Calculated properties

Formula & Symmetry & Functional & Remark & Energy of mixing ΔE$_{mix}$ (reference states: CaNb$_2$Ir$_2$ and CaNb$_2$Pt$_2$, both in space group I4/mmm) [meV atom⁻¹] \\
\hline
orthorhombic CaNb$_2$IrPt & Fmm2 & HSE06 & doubtful: the cell and its end members may not have kept one structure & -13.81 \\